Computed values

Task: estimate the hybrid DFT (HSE06) result for H interstitial near the interface of SiO2 and Si0.5Ge0.5(001) strained to Si (4.0 Å into Si0.5Ge0.5 from interface 2, Si coordination 2 (charge +1) and 1 (charge -1)) (remark: one site in one model; its depth differs with its charge; this method missed its lab check).
Answer: effective correlation energy U_eff at charge state 0 -0.48 eV